DFT results

- BiSbSeTe2, 2D form, +2% in-plane biaxial strain: rSCAN orientationally averaged effective hole mass (harmonic average) 0.595 m0
- ZnMg2O3 (space group P-3m1), +2.4% (0001) biaxial strain: r²SCAN (remark: doubtful) orientationally averaged effective hole mass (harmonic average) 1.152 m0
- AlNbO4 (space group P-4m2): PBEsol (remark: doubtful) orientationally averaged effective hole mass (harmonic average) 1.020 m0
- ordered In0.5Ga0.5S0.25Se0.75 (space group P3m1), +2% (0001) biaxial strain: r²SCAN+D3(BJ) orientationally averaged effective hole mass (harmonic average) 0.306 m0, energy relative to the unstrained structure 6.559 meV atom⁻¹, mean in-plane stress (negative in compression) 1.905 GPa
- ordered Ga0.5Al0.5P (space group P3m1), -2.4% (11-20) biaxial strain: LDA orientationally averaged effective hole mass (harmonic average) 0.330 m0, energy relative to the unstrained structure 13.55 meV atom⁻¹, mean in-plane stress (negative in compression) -4.585 GPa
- ordered Ga0.5Al1.5O3 (space group Cm), +1.6% strain applied along the [001] axis: PBEsol orientationally averaged effective hole mass (harmonic average) 3.229 m0, energy relative to the unstrained structure 1.932 meV atom⁻¹, σ (uniaxial, tension positive) 4.090 GPa
- Mo2TeS3 (space group Cm), +3% uniaxial strain along [001], other dimensions held: LDA orientationally averaged effective hole mass (harmonic average) 0.809 m0
- ordered ZnS0.6Se0.2Te0.2 (space group C222): revPBE+D3(BJ) orientationally averaged effective hole mass (harmonic average) 0.402 m0